DFT results

## trirutile Ta$_{2}$ZnO$_{6}$, (100) slab, 9.5 Å thin film
r²SCAN results
computed bandgap energy: 3.70 eV
lab value: bulk Ta2ZnO6 (Pbcn): band gap 4.36 eV